DFT results

Q: What does transition-state theory on r2SCAN+rVV10 give for the reaction O-H* + SiCl4 → O-SiCl3* + HCl on methylated a-SiO₂ (SiOCH model) with 2.8 Si-CH₃ and 1.4 OH per nm² (1.45 nm² surface unit cell, gas-phase pressure of 10 Pa) (remark: this method missed its lab check on sticking probabilities; one patch of a glass that a learned potential made; the slab may have a lower form)?
A: The log10(r_net / s⁻¹) per site at 150 °C, competing reactions neglected is -7.3, the log10(r_net / s⁻¹) per site at 250 °C, competing reactions neglected is -6.0, the log10(r_net / s⁻¹) per site at 350 °C, competing reactions neglected is -5.0 and the log10(r_net / s⁻¹) per site at 450 °C, competing reactions neglected is -4.4.

Task: estimate the transition-state theory on r2SCAN+rVV10 result for the reaction Ru(EtCp)(NC4H4) → Ru(EtCp)* + NC4H4* (Ru(EtCp)(NC4H4) = (ethylcyclopentadienyl)(pyrrolyl)ruthenium) at a full inhibitor layer of acetylacetone (enol) (bound by Hacac → C5H7O2* + ½ H2; 2.5 per nm²), less one molecule per cell, on Ru(0001) (clean surface) (1.57 nm² surface unit cell, gas-phase pressure of 10 Pa) (remark: not checked against measurements; the inhibitors move aside, over an unknown barrier; the product can fall back, so it assumes a further step that takes 1 s; with estimated vibrations).
Answer: log10(r_net / s⁻¹) per site at 150 °C, competing reactions neglected -0.4, log10(r_net / s⁻¹) per site at 250 °C, competing reactions neglected -0.6 and log10(r_net / s⁻¹) per site at 350 °C, competing reactions neglected -2.4

Task: estimate the transition-state theory on HSE06-D3(BJ)//r2SCAN+rVV10 result for the reaction [C5HF6O2]* + RuO4 → [C5HF6O2]O2RuO2* at a full inhibitor layer of hexafluoroacetylacetone (enol) (bound by Hhfac + NH2* → C5HO2F6* + NH3; 1.7 per nm²), less one molecule per cell, on amorphous Si3N4 with 4.3 NH2 and 4.3 NH per nm² (1.16 nm² cell, gas at 10 Pa) (remark: not checked against measurements; its edge-sharing tetrahedra may be unusually reactive; one patch of a glass that a learned potential made; the product can fall back, so it assumes a further step that takes 1 s; the slab has a lower form; with estimated vibrations).
Answer: log10(r_net / s⁻¹) per site at 150 °C, competing reactions neglected -0.6, log10(r_net / s⁻¹) per site at 250 °C, competing reactions neglected -0.4 and log10(r_net / s⁻¹) per site at 350 °C, competing reactions neglected -0.2

Q: What does transition-state theory on rev-vdW-DF2//r2SCAN+rVV10 give for the reaction MoCl5 → MoCl4* + Cl* at a full inhibitor layer of hexafluoroacetylacetone (enol) (bound by Hhfac + OH* → C5HO2F6* + H2O; 2.7 per nm²), less one molecule per cell, on a-Al₂O₃ slab with 7.2 surface OH per nm² (1.11 nm² surface unit cell, gas-phase pressure of 10 Pa) (remark: not checked against measurements; in the adsorbed product the ligand only bridges to the surface; one patch of a glass that a learned potential made; the product can fall back, so it assumes a further step that takes 1 s; the slab has a lower form; with estimated vibrations)?
A: The log10(r_net / s⁻¹) per site at 250 °C, competing reactions neglected is -13.8, the log10(r_net / s⁻¹) per site at 400 °C, competing reactions neglected is -13.8 and the log10(r_net / s⁻¹) per site at 550 °C, competing reactions neglected is -13.8.

Task: estimate the transition-state theory on rev-vdW-DF2//r2SCAN+rVV10 result for the reaction Hf(NEtMe)4 → Hf(NEtMe)3* + NEtMe* (Hf(NEtMe)4 = tetrakis(ethylmethylamido)hafnium) at a full inhibitor layer of acetic acid (bound by AcOH → C2H3O2* + ½ H2; 7.4 per nm²), less one molecule per cell, on W(110) (clean surface) (1.48 nm² surface unit cell, gas-phase pressure of 10 Pa) (remark: not checked against measurements; from a constrained structure, not a true saddle; the final products' energy is unknown; the inhibitors move aside, over an unknown barrier; with estimated vibrations).
Answer: log10(r_net / s⁻¹) per site at 150 °C, competing reactions neglected -63.7, log10(r_net / s⁻¹) per site at 250 °C, competing reactions neglected -52.9 and log10(r_net / s⁻¹) per site at 350 °C, competing reactions neglected -45.5